[HSE12s] Al2BAs3, (010) film, about 11 Å thick (on the ordered crystal's own axes), with Sb for the outermost As (remark: doubtful: this k-mesh is coarse for a metal): work function = 3.94 eV
[mBEEF] AlPdPtMg(110) (F4̄3m), 4.4 Å thick layer: work function = 4.35 eV
[PBEsol] Zr₃MgN₄(100) (I4/mmm), 11.3 Å thick layer: work function = 2.35 eV
[r2SCAN] Zn₂La₃Sr(101) (P4/mmm), 10.9 Å thick layer: work function = 3.04 eV